Computed values

## orthorhombic NbMo (No. 65), (010) surface plane, 4.6 Å thin film
PET-OMAD-S (machine-learned potential) results
surface formation energy: 2.52 J m⁻²

## orthorhombic PdCuSn2 (No. 58), (010) surface plane, 3.5 Å thin film
RPBE results
vacuum work function: 4.11 eV

## thortveitite-type In2Ge2O7
DFT-LDA results
heat of formation: -1.98 eV/atom

## rhombohedral CdZnTe2 (No. 160), point defect Al(Cd), Al doping level: 14.3%
r²SCAN results
lattice constant a: 4.473 Å
c: 22.02 Å
average distance from the dopant site to its 4 nearest neighbors: 2.653 Å
per-atom volume change ΔV/V0: -0.091 %

## trigonal Mo4S3Se3Te2 (No. 156), point defect Sb(Mo) (site 2 of 4), Sb doping level: 8.33%
r²SCAN+D3(BJ) results
remark: doubtful
net magnetic moment of the simulation cell (spin only): 0.096 Bohr magnetons
maximum atom-resolved spin moment: 0.040 Bohr magnetons

## Y2LuScO6 (R3)
MACE-MPA-0 (machine-learned potential) results
incompressibility: 146 GPa

## orthorhombic In2Ga2AlP5 (No. 44), (010) surface plane, 6.0 Å thin film
GGA-PBEsol results
mean NN distance: 2.398 Å
z_max − z_min of the slab's atomic positions: 4.505 Å
shortest interatomic distance: 2.342 Å

## monoclinic In2Al2PAs3 (No. 8), (010) surface plane, 8.2 Å thin film
PET-MAD-S 1.6 (machine-learned potential) results
surface formation energy: 0.66 J m⁻²

## trigonal Ga3PAsSb (No. 156)
r²SCAN results
mean density of states in a window of roughly ±0.4 eV centred on EF: 0.022 states/eV per atom

## monoclinic Bi4S3Te3 (No. 8)
GGA-PBEsol results
shortest interatomic distance: 2.750 Å

## orthorhombic HfTiN2 (No. 59), (010) surface plane, 4.4 Å thin film
GGA-PBE results
surface formation energy: 1.50 J m⁻²

## monoclinic Ta2Se4S (No. 8)
PBE+D3(BJ) results
average bond length from S to its 2 closest atoms: 2.386 Å
average bond length from Se to its 2 closest atoms: 2.569 Å

## C40 WSi2, neutral point defect F(i), 27-atom supercell
r²SCAN results
maximum displacement of a host atom from its unrelaxed position: 0.490 Å

## tetragonal TiTaAl6 (No. 123), point defect W(Ti), 1-in-4 doping, with +1% equibiaxial strain parallel to (001)
GGA-PBEsol results
mean density of states in a window of roughly ±0.4 eV centred on EF: 0.279 states/eV per atom

## monoclinic Zr2TiSi3O12 (No. 3)
GGA-PBE results
D_calc: 2.836 g/cm3
mean NN distance: 1.706 Å
lattice constant a: 5.648 Å
unit cell dimension b: 5.776 Å
c: 9.194 Å
conventional unit-cell parameter β: 98.56 deg

## hexagonal VB2
GGA-PBEsol results
mean density of states in a window of roughly ±0.4 eV centred on EF: 0.377 states/eV per atom

## trigonal CoCuSn2 (No. 164), (11-20) surface plane, 8.0 Å thin film
r²SCAN results
vacuum work function: 4.49 eV

## monoclinic Sn2Ge3Se3Te2 (No. 8)
GGA-PBEsol results
lattice constant a: 7.147 Å
unit cell dimension b: 4.126 Å
c: 17.38 Å

## hexagonal Ga3NO3 (No. 176), (0001) surface plane, 7.8 Å thin film
PBE+D3(BJ) results
remark: doubtful: it includes the strain energy of another functional's geometry
surface formation energy: 1.26 J m⁻²

## Ni3Sn2Bi2 (C2/m), (001) surface, 10.5 Å film
vdW-DF results
mean density of states in a window of roughly ±0.2 eV centred on EF: 0.523 states/eV per atom

## orthorhombic FeOCl (No. 59), isolated sheet, number of layers: 3
LDA+U results
remark: not the ground state
CBM depth below vacuum: 6.36 eV

## tetragonal SrTl (No. 123), point defect Ba(Sr), 1-in-16 doping, with +2.4% equibiaxial strain parallel to (001)
GGA-PBE results
remark: doubtful: it includes the strain energy of another functional's geometry
substitutional energy: 0.03 eV

## tetragonal Nd2SbO2 (No. 139)
GGA-PBE results
average volume per atom: 21.6 Å^3/atom

## trigonal ScCoTeSe (No. 156), (11-20) surface plane, 7.4 Å thin film
BLYP results
remark: doubtful: it includes the strain energy of another functional's geometry
surface formation energy: 0.17 J m⁻²